First-principles data

Te₂Se (P6₃mc, No. 186), substitutional F impurity at the Se site by r2SCAN+rVV10 with HSE06 band edges (remark: further charges may be stable) => trap level Et − Ev (+1/-1) 0.77 eV, trap depth Ec − Et (+1/-1) 0.03 eV
YAl₃N₄ (Cm, No. 8), substitutional C impurity at the N site, at (0.57, 0, 0.27), Wyckoff 2a by DFT-HSE06 => trap level Et − Ev (+3/+2) 1.34 eV, trap depth Ec − Et (+3/+2) 2.39 eV, trap level Et − Ev (0/-1) 2.12 eV, trap depth Ec − Et (0/-1) 1.62 eV